Relaxed structures from a DFT study of Ge on Al's site next to Mg on Al's site in AlN (P63mc)

They can include metastable forms, forms that only their symmetry keeps from distorting, and reference structures, such as a clean host or a free molecule. Many lattices were held, and may come from another functional. Learned potentials proposed many of the starting structures, and made any amorphous part.

A supercell with the defect (78 Al, 1 Ge, 1 Mg and 80 N atoms, charge +1, net moment 1 μB), relaxed in HSE06:
160
Lattice="-12.4285 0 0 6.2142 -5.3817 9.9579 -1.5536 13.4542 0" pbc="T T T"
Al -12.453 1.812 0.009
Al -9.299 1.808 0.007
Al -6.208 1.801 0.006
Al -3.113 1.797 0.003
Al -10.874 4.49 0.003
Al -7.766 4.488 0.003
Al -4.659 4.489 0.004
Al -1.557 4.487 0.001
Al -12.431 7.166 0.004
Al -9.318 7.172 0.003
Al -6.216 7.176 0.004
Al -3.108 7.177 0.002
Al -10.878 9.819 0.022
Al -1.554 9.841 0.007
Al -7.767 9.864 0.005
Al -4.665 9.863 0.003
Ge -12.451 12.571 0.013
Al -9.282 12.584 0.022
Al -6.213 12.554 0.001
Al -3.134 12.568 0.007
N -4.641 -0.897 1.897
N -1.572 -0.895 1.896
N -10.991 -0.827 1.86
N -7.66 -0.828 1.887
N -9.323 1.794 1.899
N -6.198 1.818 1.901
N -3.107 1.796 1.898
N -0.014 1.816 1.896
N -10.876 4.482 1.9
N -7.764 4.479 1.901
N -4.656 4.492 1.901
N -1.562 4.484 1.898
N -0.015 7.149 1.9
N -9.309 7.15 1.901
N -6.213 7.173 1.905
N -3.108 7.178 1.9
N -10.879 9.736 1.888
N -7.767 9.865 1.906
N -4.66 9.864 1.903
N -1.554 9.867 1.9
Mg -10.864 11.653 2.409
Al -10.893 0.94 2.491
Al -7.744 0.918 2.488
Al -4.659 0.898 2.486
Al -1.56 0.902 2.49
Al -9.32 3.594 2.489
Al -6.205 3.599 2.492
Al -3.11 3.588 2.491
Al -0.008 3.604 2.491
Al -10.875 6.276 2.486
Al -7.761 6.27 2.491
Al -4.658 6.282 2.491
Al -1.564 6.271 2.492
Al -9.316 8.943 2.484
Al -0.005 8.939 2.488
Al -6.215 8.967 2.49
Al -3.111 8.966 2.491
Al -7.747 11.668 2.484
Al -4.665 11.657 2.49
Al -1.594 11.657 2.491
N -6.201 -1.795 4.392
N -3.103 -1.796 4.39
N -0.002 -1.792 4.384
N -7.762 0.912 4.393
N -4.659 0.897 4.389
N -1.552 0.898 4.389
N 1.549 0.902 4.384
N -9.322 3.588 4.389
N -6.209 3.594 4.394
N -3.108 3.587 4.392
N -0.002 3.592 4.389
N -7.763 6.274 4.396
N -4.658 6.281 4.395
N -1.56 6.275 4.393
N 1.552 6.278 4.39
N -9.313 8.958 4.393
N -6.212 8.969 4.396
N -3.105 8.97 4.393
N -0.009 8.958 4.393
N -9.319 -1.795 4.614
Al -7.699 -0.857 4.994
Al -4.648 -0.894 4.978
Al -1.562 -0.893 4.98
Al 1.49 -0.858 5.009
Al -9.319 1.799 4.98
Al -6.203 1.805 4.978
Al -3.108 1.795 4.978
Al -0.009 1.806 4.98
Al -7.766 4.479 4.976
Al -4.657 4.487 4.981
Al -1.557 4.483 4.98
Al 1.552 4.484 4.977
Al -9.318 7.162 4.974
Al -6.21 7.173 4.971
Al -3.107 7.175 4.981
Al -0.007 7.161 4.978
Al 1.553 9.786 4.994
Al -7.765 9.865 4.974
Al -4.658 9.866 4.975
Al -1.555 9.863 4.98
N -6.214 -3.588 6.88
N -3.106 -3.586 6.88
N 0 -3.586 6.878
N 3.107 -3.593 6.887
N -7.765 -0.895 6.886
N -4.658 -0.896 6.878
N -1.552 -0.898 6.878
N 1.552 -0.895 6.891
N -6.212 1.793 6.878
N -3.106 1.792 6.878
N 0.001 1.793 6.878
N 3.105 1.794 6.879
N -7.769 4.482 6.879
N -4.66 4.488 6.889
N -1.554 4.482 6.878
N 1.552 4.483 6.877
N -9.322 7.173 6.879
N -6.212 7.173 6.883
N -3.11 7.175 6.889
N -0.001 7.174 6.879
Al -7.769 6.274 7.43
Al -6.211 8.972 7.43
Al -6.204 -1.795 7.468
Al -3.106 -1.79 7.466
Al -0.009 -1.798 7.477
Al 3.109 -1.794 7.472
Al -7.768 0.909 7.471
Al -4.658 0.899 7.469
Al -1.553 0.899 7.469
Al 1.553 0.911 7.478
Al -6.214 3.585 7.465
Al -3.103 3.585 7.467
Al -0.001 3.589 7.47
Al 3.103 3.589 7.465
Al -4.659 6.277 7.455
Al -1.553 6.273 7.466
Al 1.55 6.274 7.463
Al -3.106 8.972 7.465
Al -0.01 8.963 7.472
Al 3.114 8.965 7.468
N -4.663 -4.495 9.36
N -1.553 -4.474 9.363
N 1.553 -4.486 9.369
N 4.661 -4.484 9.367
N -6.212 -1.793 9.365
N -3.111 -1.795 9.367
N 0.002 -1.789 9.369
N 3.107 -1.794 9.366
N -4.66 0.899 9.369
N -1.552 0.896 9.367
N 1.554 0.901 9.371
N 4.657 0.896 9.366
N -6.222 3.584 9.363
N -3.105 3.59 9.365
N 0 3.587 9.37
N 3.107 3.594 9.367
N -7.757 6.287 9.359
N -4.683 6.292 9.405
N -1.555 6.274 9.363
N 1.558 6.275 9.363
